crystal	system	functional	remark	quadrupole coupling C_Q of ¹¹⁵In [MHz]
a-InGaZnO4 (low density, 5.53 g/cc)	In atom (bonded to 6 O at 2.10 to 2.55 Å), defect-free, quenched sample 1	HSE06 on r2SCAN geometries	such values missed their lab check, which had only other elements; a learned potential made the glass	240